compound; symmetry; theory; result
InGeTe3; P-31m, trigonal; r2SCAN+rVV10; me* 0.39 m_e
La3IrSn3; C2/m, monoclinic; DFT (r2SCAN); "La 5d orbital occupancy per atom 2.1; band center ε_5d − EF of occupied La states -1.90 eV; La 4f orbital occupancy per atom 0.1; band center ε_4f − EF of occupied La states -1.47 eV; Ir 5d orbital occupancy per atom 8.1; band center ε_5d − EF of occupied Ir states -2.30 eV"
CsK2Sn2Cl7; Imm2; r2SCAN+rVV10; "me* (DOS) 1.6 m_e; 300 K effective density of conduction-band states NC 5.1e+19 cm^-3; splitting between the lowest and second-lowest conduction bands 0.28 eV; mh* 0.66 m_e; hole density-of-states effective mass 1.5 m_e; 300 K effective density of valence-band states NV 4.8e+19 cm^-3"
CaSc5Pt6; Cmmm; DFT (r2SCAN); worst-axis resistivity scaling figure of merit ρ0 × λ 10.8 ×10⁻¹⁶ Ω m²
Sr2Pt2In; Immm, orthorhombic; DFT (r2SCAN); "Pt 5d orbital occupancy per atom 9.3; band center ε_5d − EF of occupied Pt states -3.02 eV; In 5s orbital occupancy per atom 1.5; band center ε_5s − EF of occupied In states -5.79 eV; In 5p orbital occupancy per atom 2.5; band center ε_5p − EF of occupied In states -2.58 eV"
K2AgBiF6; P21/c; DFT (r2SCAN); "K 3p orbital occupancy per atom 6.0; occupied K 3p band centre relative to the VBM -12.29 eV; Ag 4d orbital occupancy per atom 10; occupied Ag 4d band centre relative to the VBM -1.07 eV; Bi 6s orbital occupancy per atom 1.8; occupied Bi 6s band centre relative to the VBM -8.47 eV"
LaZrTiIr2; I-4m2, tetragonal; DFT (r2SCAN); "unscreened Drude plasma frequency ħω_p 3.33 eV; minimum unscreened ħω_p over polarizations 2.82 eV; energy of the lowest plasmon mode 12.47 eV; LSPR quality factor −ε′/ε″ (λ = 633 nm) 0.16; opaque-surface solar absorptance α_sol 46 %; luminous transmittance of a 10 nm thick film 28 %"
Sc4CTe2S; P2/m, monoclinic; DFT (r2SCAN); "optical dielectric constant (real part, 633 nm) 7.4; ε2 at 633 nm 7.9"
Rb2Sc2US6; C2/m, monoclinic; r2SCAN+rVV10 shifted to the HSE06 gap; "RI (long-wavelength limit) 2.14; optical dielectric constant 4.57; optical constant n at 589 nm 2.23; optical birefringence (λ → ∞) 0.186; optical birefringence at 589 nm 0.246; energy at which direct absorption first reaches 1 per micrometre 2.66 eV"
Ca5Ga6O14; Cmc21; r2SCAN with spin–orbit coupling; "energy separation of the spin-split valence bands 0.00 meV; SOC-induced conduction-band spin splitting 0.00 meV"
NaLi2PbF8; P2/m, monoclinic; DFT (r2SCAN); "me* (DOS) 8.0 m_e; 300 K effective density of conduction-band states NC 5.7e+20 cm^-3; energy separation to the next conduction band of the same spin 2.26 eV; energy of the opposite-spin conduction band minimum above the CBM 1.88 eV; mh* 5.3 m_e; hole density-of-states effective mass 3.9 m_e"
Co3TeO8; R-3m, rhombohedral; hybrid DFT (HSE06); theoretical smallest valence-to-conduction band separation at the same k-point 2.12 eV